First-principles data

gaseous Si(CH2SiMe3)F3⁻, doublet, anion of: trifluoro(trimethylsilylmethyl)silane | ωB97X-D3(BJ) (remark: the ion is at best metastable) | largest F-Si-F angle (at the central atom): 165 degrees
gaseous Si(nBu)F3⁻, doublet, anion of: butyltrifluorosilane | ωB97X-D3(BJ) (remark: the ion is at best metastable) | widest F–Si–F angle: 164 deg